Simulation summary

## S_O near the a-Al<sub>2</sub>O<sub>3</sub>/monolayer MoS<sub>2</sub> interface, z = 3.6 Å into a-Al<sub>2</sub>O<sub>3</sub> (z = 0 at interface 1), bonding neighbors: 3 Al
HSE06+D3(BJ) results
remark: one site in one model; shallow levels aren't counted; includes a wider rearrangement of the stack
stable charge with the Fermi level at the VBM of monolayer MoS2: 2 e
stable charge with the Fermi level at the CBM of monolayer MoS2: 0.00 e